Calculated properties

Compound & Space group & Case & Method & Remark & Surface energy [J/m2] \\
\hline
Fe5SiB2 & No. 140 & (105) surface & r²SCAN & - & 2.5 \\
Mn-Co-Al compound Mn3Co4Al & No. 139 & (104) surface & r²SCAN & - & 2.6 \\
manganese gallium silicide MnGaSi & No. 129 & (001) surface & r²SCAN & - & 1.6 \\
ZnAl2GeN4 & No. 121 & (110) surface & r²SCAN & - & 2.3 \\
Cs2(N3)Cl & No. 127 & (102) surface & r2SCAN+rVV10 & - & 0.3 \\
Mn-Fe compound Mn6Fe7 & No. 12 & (20-1) surface & r²SCAN & - & 2.2 \\
Ta-Mn-Fe compound Ta2MnFe3 & No. 194 & (10-12) surface & r²SCAN & - & 2.9 \\
cesium dysprosium oxide CsDyO2 & No. 194 & (0001) surface & r2SCAN+rVV10 & may be polar & 2.0 \\
Rb3Hg4Bi2 & C2/m & (31-3) surface & r2SCAN+rVV10 & - & 0.4 \\
orthorhombic MnCoSi & - & (100) surface & r²SCAN & - & 2.2 \\
Sr-Cu-Ga compound SrCu2Ga & No. 166 & (10-17) surface & r²SCAN & - & 1.0 \\
Mo-Ir compound MoIr7 & No. 225 & (110) surface & r²SCAN & - & 3.1 \\
titanium sulfide TiS & No. 187 & (11-22) surface & r²SCAN & - & 1.6 \\
Mn-In compound MnIn4 & No. 229 & (100) surface & r²SCAN & - & 0.8 \\
cubic double perovskite Ba2ScOsO6 & - & (210) surface & r²SCAN & - & 1.5 \\
iridium germanide Ir2Ge3 & No. 167 & (11-20) surface & r²SCAN & - & 1.2 \\